Calculated properties

| Crystal | Space group | Case | Functional | Remark | Result |
|---|---|---|---|---|---|
| 4H-CSi | - | complex formed by interstitial C and interstitial O, energetically preferred configuration in each charge state | hybrid DFT (HSE06) | not checked against measurements | Ω_rel for q = +1 with E_F at the valence-band maximum 18.3 Å^3; relaxation volume at charge +1, Fermi level at the bottom of the conduction band 18.7 Å^3; dE_f/dε_∥ ((001) biaxial strain, tension positive, charge state +1, E_F = E_VBM) -285 meV/%; strain derivative of the defect formation energy for uniaxial stress along [100] (tensile strain positive), charge state +1, E_F at the VBM, minimum over defect orientations -161 meV/%; strain coefficient of the formation energy (tension positive) for uniaxial loading along [100] with free lateral relaxation, most positive over orientations, charge +1, Fermi level at E_V -17 meV/% |
| monoclinic HfO2 | P21/c, monoclinic | complex formed by a Mg-for-Hf substitution and a vacant O site, energetically preferred configuration in each charge state | DD-r²SCAN | not checked against measurements | relaxation volume in charge state 0 -1.4 Å^3; slope of the defect formation energy versus biaxial strain in the (001) plane (tensile positive) for charge state 0 25 meV/%; dE_f/dε (uniaxial stress ∥ [100], tensile ε > 0, q = 0) -15 meV/% |
| theta-Al2O3 | C2/m | interstitial H, in its lowest form at each charge | DFT (r2SCAN) | not checked against measurements | Ω_rel for q = +1 with E_F at the valence-band maximum 2.5 Å^3; relaxation volume at charge +1, Fermi level at the bottom of the conduction band 9.7 Å^3; dE_f/dε_∥ ((001) biaxial strain, tension positive, charge state +1, E_F = E_VBM) -68 meV/%; strain coefficient of the formation energy for uniaxial stress along [100], tension positive, charge state q = +1, E_F = VBM -33 meV/% |
| diamond (C) | - | substitutional Nb atom, energetically preferred configuration in each charge state | hybrid DFT (HSE06) | - | Ω_rel for q = +1 with E_F at the valence-band maximum 14.3 Å^3; relaxation volume at charge +1, Fermi level at the bottom of the conduction band 15.2 Å^3; dE_f/dε_∥ ((001) biaxial strain, tension positive, charge state +1, E_F = E_VBM) -740 meV/%; strain derivative of the defect formation energy for uniaxial stress along [110] (tensile strain positive), charge state +1, E_F at the VBM, minimum over defect orientations -483 meV/%; strain coefficient of the formation energy (tension positive) for uniaxial loading along [110] with free lateral relaxation, most positive over orientations, charge +1, Fermi level at E_V -250 meV/% |
| AlN | F-43m, cubic | B substituting for Al at an intrinsic stacking fault (ISF) on (111), charge state 0 | r²SCAN (VASP) | - | defect relaxation volume away from the fault, in the bulk-like region -9.8 Å^3 |
| c-Si | - | complex formed by a substitutional Ga atom and interstitial C, energetically preferred configuration in each charge state | DD-r²SCAN | - | Ω_rel for q = -1 with E_F at the valence-band maximum 9.9 Å^3; relaxation volume at charge -1, Fermi level at the bottom of the conduction band 12.6 Å^3; biaxial strain coefficient of the defect formation energy ((001) plane, tensile positive), lowest value over all orientations, charge state -1, Fermi energy at the valence-band edge -170 meV/%; maximum dE_f/dε over defect orientations for biaxial tensile strain in the (001) plane, q = -1, E_F at the VBM 108 meV/%; strain derivative of the defect formation energy for uniaxial stress along [110] (tensile strain positive), charge state -1, E_F at the VBM, minimum over defect orientations -117 meV/%; strain coefficient of the formation energy (tension positive) for uniaxial loading along [110] with free lateral relaxation, most positive over orientations, charge -1, Fermi level at E_V 111 meV/% |
| hexagonal GaN | - | complex formed by a P-for-N substitution and a vacant N site, energetically preferred configuration in each charge state | DD-r²SCAN | not checked against measurements | Ω_rel for q = -1 with E_F at the valence-band maximum 12.4 Å^3; relaxation volume at charge -1, Fermi level at the bottom of the conduction band 6.4 Å^3; dE_f/dε_∥ ((001) biaxial strain, tension positive, charge state -1, E_F = E_VBM) -159 meV/%; strain derivative of the defect formation energy for uniaxial stress along [100] (tensile strain positive), charge state -1, E_F at the VBM, minimum over defect orientations -106 meV/%; strain coefficient of the formation energy (tension positive) for uniaxial loading along [100] with free lateral relaxation, most positive over orientations, charge -1, Fermi level at E_V 50 meV/% |
| RuAl | Pm-3m | B trapped at a vacancy of Al, B next to 8 Ru and 6 Al | DFT (r2SCAN) | rough, from a coarse k-mesh | defect relaxation volume -6.6 Å^3 |
| alpha-quartz O2Si | P3221, trigonal | complex formed by a N-for-O substitution and a vacant O site, minimum-energy geometry along the jump path | DFT-PBEsol | a rival form or path lies close; not checked against measurements | Ω_rel for q = -1 with E_F at the valence-band maximum -2.4 Å^3; relaxation volume at charge -1, Fermi level at the bottom of the conduction band -15.0 Å^3 |
| Au | Fm-3m, cubic | Bi solute atom at an Au lattice site, coherent TB on (111), | r²SCAN (VASP) | - | defect relaxation volume away from the fault, in the bulk-like region 11.4 Å^3 |
| beta-N4Si3 | - | interstitial P, minimum-energy geometry along the jump path | hybrid DFT (HSE06) | not checked against measurements | Ω_rel for q = -1 with E_F at the valence-band maximum 4.5 Å^3; relaxation volume at charge -1, Fermi level at the bottom of the conduction band 2.2 Å^3 |